## BaIrSn2Ge in I4mm, pair: Ge Sn
PET-MAD, in a cluster expansion on structures that the potential relaxed and DFT didn't results
remark: or higher
complete disordering temperature (MLIP-based cluster expansion): 4000 K